Calculated properties

DFT-LDA gives NiPrGe3 (space group I4mm, #107) an E_form of -0.64 eV/atom.

r²SCAN+rVV10 predicts that InLi5Te3 (space group P-3m1, #164) has an E_form of -1.00 eV/atom.

r²SCAN predicts that Co5Ge (space group C2/m) has an E_form of 0.04 eV/atom.

r²SCAN predicts that Hg2Mg2Ag3Tl5Na2S14 (space group C222, #21) has an E_form of -0.54 eV/atom.

r²SCAN predicts that Al6Ru2Ni3 (space group Immm, #71) has an E_form of -0.70 eV/atom.

r²SCAN+rVV10 predicts that AgGa7Se8 (space group P-3m1) has an E_form of -0.53 eV/atom.

r²SCAN gives V8Ta6Ge3C10As3 (space group Pm, #6) an E_form of -0.54 eV/atom.

r²SCAN+rVV10 predicts that Al2Cd2Te5 (space group C2, #5) has an E_form of -0.53 eV/atom.

r²SCAN gives Cu15Sc16 (space group Fm-3m, #225) (non-spin-polarized) an E_form of -0.24 eV/atom.

r²SCAN+rVV10 gives Cs8HO3 (space group R-3m) an E_form of -0.96 eV/atom.

r²SCAN gives Cu3NaO4 (space group Pmmm, #47) an E_form of -0.96 eV/atom.

r²SCAN gives TaIn2La3Sr2O12 (space group P21/c, #14) an E_form of -3.06 eV/atom.